1. LaCoCuGa2 (P4/nmm): DFT-r2SCAN principal EFG component Vzz at the La site 3.70 ×10²¹ V/m², EFG asymmetry parameter η at the La site 0.00, La quadrupolar coupling constant CQ (absolute value) 18.4 MHz, highest ν_NQR(La) 3.95 MHz, principal EFG component Vzz at the Co site -1.44 ×10²¹ V/m², EFG asymmetry parameter η at the Co site 0.00
2. Sr2PdZnGa2 (Ibam): DFT-r2SCAN principal EFG component Vzz at the Sr site -0.78 ×10²¹ V/m², EFG asymmetry parameter η at the Sr site 0.87, Sr quadrupolar coupling constant CQ (absolute value) 5.77 MHz, highest ν_NQR(Sr) 0.900 MHz, principal EFG component Vzz at the Pd site 3.25 ×10²¹ V/m², EFG asymmetry parameter η at the Pd site 0.69